Simulation summary

We ran RPBE//rev-vdW-DF2 on the reaction Rh(CH2CHCHCH2)Cp(g) + 18 N2O(g) → Rh(s) + 9 CO2(g) + 11/2 H2(g) + 18 N2(g) (remark: this method missed its lab check, putting depositions too far uphill) and found that its electronic reaction energy is -43.21 eV, its reaction free energy with each gas at 1 bar (200 °C) is -53.88 eV, its reaction free energy with each gas at 1 bar (300 °C) is -55.75 eV and its reaction free energy with each gas at 1 bar (400 °C) is -57.67 eV.
We ran ωB97M-V//ωB97X-D3(BJ) on the gas-phase reaction Ru(cyclo[CHCHCHCHN])(EtCp) + C6H5OH → Ru(OC6H5)(EtCp) + cyclo[CHCHCHCHNH] (second reactant: a molecular model of a phenolic hydroxyl; surface modeled: an oxidised carbon mask, or a resist) (remark: not checked against measurements; the new group bends back onto the metal, which a surface may not allow) and found that its reaction enthalpy at 298 K is 129.1 kJ/mol, its Gibbs energy of reaction at 100 °C and 1 bar is 129.3 kJ/mol, its Gibbs energy of reaction at 200 °C and 1 bar is 129.8 kJ/mol, its Gibbs energy of reaction at 300 °C and 1 bar is 130.3 kJ/mol and its Gibbs energy of reaction at 400 °C and 1 bar is 130.9 kJ/mol.
When a vacancy of Si next to interstitial O in beta-Si3N4 (space group P63/m) (charge -3, spin 1/2, about Cs symmetry, nucleus: Si with 4 N at 1.73 to 1.75 Å, 2.86 Å from the atom with the most spin) is calculated with HSE06 (remark: the isotropic part lacks core polarization), the principal ²⁹Si hyperfine value (smallest in size) is -0.46 MHz, the principal ²⁹Si hyperfine value (middle in size) is 1.43 MHz and the principal ²⁹Si hyperfine value (largest in size) is 1.67 MHz.
When the perovskite polymorph of LaAlO3 (biaxially strained (001) film, ε = -1%, space group I4/mcm, pseudo-cubic frame with a ≤ b) is calculated with PBEsol (remark: not checked against measurements), the lattice constant a is 3.742 Å, the lattice constant b is 3.742 Å, the lattice constant c is 3.819 Å, the volume per formula unit is 53.46 Å³ and the mean bond angle at the anions that join octahedra is 170.3 degrees.
When gaseous SbO(OH)⁻ (doublet, anion of: hydroxooxoantimony) is calculated with ωB97X-D3(BJ), the shortest Sb-O distance (center to ligand) is 1.853 Å, the longest Sb-O distance (center to ligand) is 2.038 Å and the O-Sb-O angle is 98 degrees.
When a surface Si atom (bonded to 5 O; 2.0 Å below the adsorbate-free surface's top heavy atom) beside reacted CO2 (inserted into a surface Si-O bond) on amorphous SiO2 after drying, with 1.4 free OH/nm² and exposed, strained Si centers (surface coverage 0.69 nm⁻²) is calculated with HSE06 ΔSCF on r²SCAN+rVV10 geometries (remark: its lab check passed, but had no case like this; one small patch, and a learned potential made the glass; the surface is metastable, as it has a lower form; other products may be lower), the core-level Si 2p3/2 binding energy (from the vacuum level of the adsorbate-free surface, calibrated to one measured line) is 109.65 eV and the core-level Si 2p3/2 binding-energy shift (relative to the substrate's own line) is 0.80 eV.
When H_i in a-In-Ga-Zn-O (In:Ga:Zn = 2:1:3) (site-averaged value) is calculated with HSE06 + transition-state theory with r²SCAN prefactors (remark: a learned potential made the glass; not checked against measurements; only 10 of 28 sites gave a value; in r2SCAN it would probably ionise first at some sites; a larger cell would probably lower r2SCAN's barrier at most sites), the log10 of the lowest-barrier hop's rate per second (charge -1, from H on metal to a hydroxyl, at 100 °C) is 0.4, the log10 of the lowest-barrier hop's rate per second (charge -1, from H on metal to a hydroxyl, at 250 °C) is 4.0 and the log10 of the lowest-barrier hop's rate per second (charge -1, from H on metal to a hydroxyl, at 400 °C) is 6.1.
When gaseous CF3Cl (name: chlorotrifluoromethane) is calculated with ωB97X-D3(BJ), the C-F distance (center to ligand) is 1.329 Å, the C-Cl distance is 1.753 Å, the Cl-C-F angle is 110 degrees and the F-C-F angle is 109 degrees.
When CH3CH(CH2)CH3 adsorbed on Al/Co-terminated CoAl(110) is calculated with rev-vdW-DF2, the shortest bond from adsorbate C to surface Co is 2.17 Å, the shortest bond from adsorbate C to surface Al is 2.23 Å and the longest C-C bond length within the adsorbate is 1.56 Å.
We ran PBEsol (partly with r²SCAN force constants) + T-matrix and Boltzmann transport on fluorine on the oxygen site in cassiterite (tin dioxide) (defect charge +1, conc. 1E20 cm-3, w/o free-carrier scattering, directional avg.) (remark: the same calculation in r2SCAN missed its lab check on dopants that give free carriers; the defect's scattering is probably a little low) and found that its lattice thermal conductivity at 300 K (with only the defect's force-constant change) is 35.4 W/(m K).
We ran PBEsol on r²SCAN+rVV10 geometries on a substrate-free Hf0.5Zr0.5O2 film with a thickness of 8 cation layers, cut parallel to the (110) plane of the polar Pca21 crystal (polarized along c, alternating planes of hafnium and zirconium, 1 oxygen per 37 Å² of each face exchanged for 2 chlorine apiece) (remark: not checked against measurements) and found that its surface energy (mean of both faces, relative to the crystal and free HCl and H2O at 0 K) is 0.5 J/m², its energy relative to the bulk monoclinic (P21/c) phase and free HCl and H2O at 0 K is 210.5 meV per cation, its energy of the crystal that it was cut from relative to the bulk monoclinic (P21/c) phase is 55.8 meV per cation, its energy change from the bare film (per O replaced by 2 Cl, taking up HCl and giving off H2O, negative if favorable) is -2.418 eV and its magnitude of the difference between its faces' vacuum levels is 0.00 eV.
We ran scalar-relativistic ωB97M-V on the Be–Rb pair (neutral atoms, isolated) (collision treated classically, repulsive wall only, lowest state found, as a function of relative translational energy) (remark: not checked against measurements) and found that its momentum-transfer cross section (at 100 eV) is 2.44 Å², its momentum-transfer cross section (at 300 eV) is 1.21 Å², its momentum-transfer cross section (at 1000 eV) is 0.507 Å² and its momentum-transfer cross section (at 3000 eV) is 0.193 Å².
We ran HSE06 on r²SCAN geometries on an O atom (bonded to 2 In and 1 Zn; to 3 In and 1 Zn without the defect; 3.42 Å from the defect) at interstitial H (charge -1; as a hydroxyl; nearest metals Ga at 2.5 Å, In at 2.8 Å, Zn at 2.8 Å, Zn at 3.2 Å and Ga at 3.3 Å) in amorphous indium gallium zinc oxide with an atomic ratio of In:Ga:Zn = 3:1:2 (remark: such values missed their lab check; a learned potential made the glass; it may ionize in a larger cell; metals trap two of the electrons, and in HSE06 such forms are almost never as stable as charge +1) and found that its quadrupole coupling C_Q of ¹⁷O is 5.16 MHz.
When *CH3CH2OH → *CH2CH2OH + *H over Ni(111) is calculated with RPBE//rev-vdW-DF2, the activation barrier from the adsorbed reactant is 1.09 eV and the energy of the transition state relative to the gas-phase reactant is 1.17 eV.
When SiH2CH3 adsorbed on the Si-terminated CoSi2(111) surface is calculated with RPBE//rev-vdW-DF2 (remark: the same calculation in rev-vdW-DF2 missed its lab check), the formation energy (against CH4(g), SiH4(g) and H2(g)) is 0.01 eV.
When AlN:B (4.17 cat%), layered hexagonal structure with the layers fixed flat (wz (0001) in-plane lattice, ε_∥ = 0%, 1 SQS, Al46B2N48) is calculated with HSE06 on r²SCAN+rVV10 geometries (remark: not checked against measurements), the energy relative to the wurtzite film is 422.1 meV per formula unit.
When an O atom (neighbours Ga at 1.86 Å (which has 4 O), Zn at 1.95 Å (4 O), In at 2.11 Å (5 O)) in low-density amorphous structure of InGaZnO4 at 5.24 grams per cubic centimetre (pristine, quenched model 1) is calculated with r²SCAN (remark: not checked against measurements; a learned potential made the glass), the initial-state O 1s binding-energy shift (relative to its element's mean in the defect-free film) is -0.18 eV.
When the reaction SiCl3CH3(g) → SiCl2CH3* + Cl* (dissociative adsorption; SiCl2CH3 goes to the C atom and Cl to the Si atom) at an atom of a step's edge and the lower terrace's nearest (bare Si and bare C) on otherwise hydrogen-covered (000-1) face of 4H-SiC with bilayer steps (periodic surface cell, 2.62 nm²) is calculated with RPBE//r²SCAN+rVV10 (remark: not checked against measurements), the adsorption energy before reaction (negative if bound) is 0.14 eV and the reaction energy (from the separated reactants to the product) is 0.71 eV.
We ran r²SCAN + T-matrix and Boltzmann transport on interstitial H in diamond-cubic Ge (space group Fd-3m) (charge +1, no free-carrier scattering, 1e20 defects/cm³) (remark: this method missed its lab check on dopants that give free carriers; rough, as an atom is too loosely held to be harmonic) and found that its reduction of the lattice thermal conductivity at 300 K is 13 % and its added thermal resistivity at 300 K is 2.6 m K/kW.
We ran ωB97M-V//r²SCAN+rVV10 on the ligand transfer F* + Sn(acac)2 → acac* + SnF(acac), which hands acac to a top In atom (originally bonded to 3 O and 3 F) on fluorinated bixbyite In2O3(111), with 3.4 F per nm² (1.78 nm² cell) (remark: not checked against measurements) and found that its reaction energy (from the separated reactants to the separated products, in the surface's lowest form found) is -0.57 eV.
When gaseous NiHBr (name: bromohydridonickel) is calculated with ωB97M-V//ωB97X-D3(BJ), the change in the cation's energy on relaxing from the neutral's geometry (the cation is rearranged) is -2.30 eV and the change in the anion's energy on relaxing from the neutral's geometry is -0.24 eV.
When the fcc Cu(111) / 3 atomic planes of hcp Ti(0001) / 7 atomic planes of N-terminated rock-salt TiN(111) / fcc Cu(111) junction (listed from the bottom up, matched at 13:9:9:13 surface cells, strained by up to 2.1%, each crystal's close-packed rows turned from the last one's by 14° then 0° then 14°, the two leads aligned) is calculated with PBEsol (remark: the same calculation in r2SCAN missed its lab check; an idealized interface), the work of adhesion (between the lower Cu and the Ti) is 3.53 J/m², the work of adhesion (between the Ti and the TiN) is 8.42 J/m² and the work of adhesion (between the TiN and the upper Cu) is 2.18 J/m².
We ran r²SCAN+rVV10 on layered hexagonal (held flat) Al0.75Sc0.25N with Hf on 6.25% of the cation sites and compensating vacancies on 2.08% of the cation sites (stress-free, one quasi-random Al32Sc12Hf3N48 cell) and found that its effective coordination number of N is 4.4 and its mean bond length of N is 2.003 Å.
We ran r²SCAN-D4//ωB97X-D3(BJ) on the gas-phase ion-pair formation e⁻ + InH(NEt2) → InH⁻ + NEt2⁺ (rearranged) + e⁻ (remark: not checked against measurements) and found that its thermochemical threshold energy at 0 K is 5.89 eV.